Simulation summary

Compound & Symmetry & Case & Theory & Remark & Result \\
\hline
FE ZrO$_{2}$(111) (Pca2_1) between (111)-oriented vanadium plates with no voltage across them & - & 6-cation-layer film, bcc-V strained to the film lattice, abrupt monodomain model, polarization referenced to the cubic fluorite phase & RPBE on r2SCAN+rVV10 geometries & the same calculation in HSE06 missed its lab check; an electrode reconstructed & electron barrier (interface that the polarization points away from) 0.75 eV; electron barrier (interface that the polarization points toward) 0.89 eV; hole barrier (interface that the polarization points away from) 3.15 eV; hole barrier (interface that the polarization points toward) 3.01 eV \\
clean W(110) surface & - & N atom (bonded to 2 C and Zr, and to W of the surface; one of 3 alike) of intact adsorbed Zr(NMe2)4, at a coverage of 0.88/nm² & RPBE ΔSCF on r2SCAN+rVV10 geometries & its lab check passed, but had no case like this; at best metastable, as a reacted form is lower & core-level N 1s binding energy (from the Fermi level, calibrated to one measured line) 398.66 eV \\
Si–Si bond rupture in aqueous medium with NH$_{2}$O⁻ as the etching species (silicon represented by the cluster Si(SiH$_{3}$)$_{2}$F–SiH$_{3}$) & - & 3 added explicit waters, c(etchant) = 1 mol/L, along the associative path & ωB97M-V/SMD//B3LYP-D4 & this method missed its lab check & Gibbs energy of the first intermediate relative to the separated reactants (adduct, 25 °C) -22.3 kJ/mol; Gibbs energy of the second transition state relative to the separated reactants (Si-O forms, 25 °C) 0.9 kJ/mol; Gibbs energy of the second intermediate relative to the separated reactants (adduct, 25 °C) -7.6 kJ/mol; Gibbs energy of the third transition state relative to the separated reactants (Si-Si breaks, 25 °C) 23.2 kJ/mol; Gibbs energy of the third intermediate relative to the separated reactants (with the bond broken and a new group on the center, 25 °C) -10.1 kJ/mol; Gibbs energy of the fourth transition state relative to the separated reactants (H transfer, 25 °C) -4.9 kJ/mol \\
amorphous In-Ga-Zn oxide (In:Ga:Zn = 1:4:1) & - & O atom (neighbours Ga at 1.83 Å (which has 4 O), Ga at 1.85 Å (4 O), In at 2.24 Å (5 O); 2.34 Å from the defect) at an O vacancy (charge +2; the missing O was bonded to 2 Ga and 1 Zn; nearest metals Ga at 2.1 Å, Ga at 2.4 Å, Ga at 2.8 Å, Ga at 3.0 Å and Zn at 3.2 Å) & LAK on r2SCAN geometries & such values missed their lab check; a learned potential made the glass & quadrupole coupling C_Q of ¹⁷O 5.63 MHz; field-gradient asymmetry η 0.17 \\
the gas-phase dissociation Mn(CF3)(CO)4⁺ → Mn(CO)4⁺ + CF3 & - & - & ωB97M-V//ωB97X-D3(BJ) & not checked against measurements; far from the other functionals; a ground state's spin is unsure & dissociation energy at 0 K 1.23 eV \\
AlCpCl2* dissociating to AlCpCl* + Cl* on the mixed Al/Ru termination of RuAl(110) & - & - & rev-vdW-DF2 & this method missed its lab check; an adsorbate's ring lies on the surface, and has nearly left its metal; the top lies below the separated reactants or products & activation barrier from the adsorbed reactant 0.26 eV \\
NbAl$_{3}$ & I4/mmm, No. 139 & D0_22, uniaxial-stress compression along [001], lateral stresses relaxed to zero & RPBE & not checked against measurements & ideal compressive strength (first peak of the true stress) 32.6 GPa; engineering compressive strain at the peak stress 14 % \\
hydroxyl-terminated monoclinic HfO$_{2}$($\bar{1}$11) with 2.3 terminal and 2.3 bridged OH per nm² & - & band of the antisymmetric C-H stretch of CH3 bonded to C (3 modes per cell) at the reacting site after the step O-H* + GaEt3 → O-GaEt2* + C2H6, computational cell 1.3 nm² in area & r2SCAN+rVV10 & such values missed their lab check in r2SCAN+rVV10; the product may have lower forms & harmonic wavenumber (intensity-weighted mean) 3068 cm-1; anharmonic wavenumber (Morse estimate) 2936 cm-1; harmonic wavenumber with D in place of H 2271 cm-1 \\
4H-SiC & - & substitutional vanadium on the silicon site paired with a carbon vacancy, h site of C, k site of Si, net magnetization 0 μB in the -1 charge state and 1 μB in the -2 charge state, -1 charge state in a metastable structure & DD-r2SCAN + one-dimensional multiphonon theory with HSE06 coupling & may be a broken-symmetry spin state; from an extrapolated curve; such values missed their lab check badly, and real capture can be far faster & direct multiphonon capture cross-section at 300 K (electron capture at charge -1) 1.3e-19 cm² \\
baddeleyite (ZrO$_{2}$) & - & substitutional selenium on the oxygen site (Se$_{O}$), 3-fold Zr-coordinated O site, mean distance 2.09 Å, total magnetic moment 0 μB for q = +8 and 1 μB for q = +7 & HSE06 & it has rearranged away from the named sites; one charge is never the lowest (negative U); an unsure charge correction; such energies were too low in their lab check & vertical emission energy if radiative (electron capture at charge +8) 2.07 eV \\
InMe3 adsorbed on GaN(0001), with three Cl for every four top Ga atoms & - & coverage 0.95 per nm², intact & HSE06-D3//r2SCAN+rVV10 & not checked against measurements; partly dissociated, with a bond stretched by over 18%; the slab has an unscreened polarization field; a bond of the surface opens & adsorption energy (negative if bound) -1.32 eV \\
tetragonal (P42/nmc) HfO$_{2}$ co-doped with 3.12 at.% Ca and 6.25 at.% Ta (cation basis) & - & zero pressure, one Hf$_{29}$Ta$_{2}$CaO$_{64}$ SQS & r2SCAN+rVV10 & the tetragonal cell is distorted, and is tetragonal only on average & volume per cation site 33.10 Å³ \\